Calculated properties

1. SnHg3Se3Te in P4mm: LDA density of states within about 0.2 eV of the Fermi energy 0.341 states/eV per atom
2. ordered Si0.5Ge0.25Sn0.25 in R3m: LDA density of states within about 0.2 eV of the Fermi energy 0.054 states/eV per atom